Computed values

Compound; Symmetry; Case; Functional; Calculated direct band gap [eV]
tetragonal Na₂CsPO₄; I4̄2m, No. 121; fixed CsNa₂VO₄ cell; DD-RSH-CAM; 8.076
triclinic C₈H₁₂S₄; P1̄, No. 2; P = 3 GPa; DFT-LDA; 1.356